Calculated properties

Q: What does r²SCAN+D4 give for AgBrF5 (#2)?
A: The calculated energy gap is 0.76 eV.

Q: What does HSE06 give for KH2AsO4 (Fdd2)?
A: The calculated energy gap is 6.15 eV.